First-principles data

monoclinic TbErW₂N₆ in C2/c, no. 15 was studied in HSE (remark: 4f levels left out), where its calculated smallest direct gap equals 3.57 eV, its calculated electronic band gap Eg with SOC included equals 3.33 eV and its calculated lowest direct energy gap with spin–orbit effects equals 3.51 eV.
half-Heusler MgPdSb in F-43m was studied in r²SCAN, where its real part of the dielectric function at 633 nm equals -2.7 and its imaginary part of the dielectric function at 633 nm equals 1.4.